Calculated properties

compound  space group  functional  result
WRuPtPd  Pmmm  TM  computed band gap 0.00 eV
rhombohedral HfHgN2  R-3m  PBEsol  B0 170 GPa
hexagonal Ga2Cu2ZrY  P-6m2  PET-MAD-S 1.6 (machine-learned potential)  lowest q = 0 optical phonon frequency ν_opt (minus sign if imaginary) 75.80 cm^-1
monoclinic SnSc4O8  C2/m  MACE-MPA-0 (machine-learned potential)  volume per atom 13.9 Å^3/atom